DFT results

According to r2SCAN meta-GGA, ZnAu₆Zr₂ (space group C2/m) has a lightness in the CIE L*a*b* color space of 77, a CIE a* of -3, a b* coordinate in CIELAB colour space of 1 and a chroma C* of 3.